Compound & Space group & Functional & G0W0 quasiparticle lifetime of electrons 2 eV above the Fermi level [fs] & G0W0 electron inelastic mean free path at 2 eV [nm] & G0W0 electron inelastic mean free path at 5 eV [nm] & hot-hole lifetime at 2 eV (G0W0) [fs] & hot-hole inelastic mean free path λh at 2 eV from one-shot GW [nm] \\
\hline
PtTe₂ & P-3m1 & G₀W₀@r2SCAN & 5.2 & 3.4 & 2.4 & 10.5 & 6.8 \\
RuHf & Fd-3m & G₀W₀@r2SCAN & 6.3 & 2.3 & 0.8 & 4.1 & 1.5 \\
Zn₂Ca₄N & I4₁/amd & G₀W₀@r2SCAN & 5.0 & 1.0 & 0.2 & 5.9 & 1.5 \\
LaYIn6 & P4/mmm & G₀W₀@r2SCAN & 14.1 & 5.1 & 0.9 & 6.1 & 4.2 \\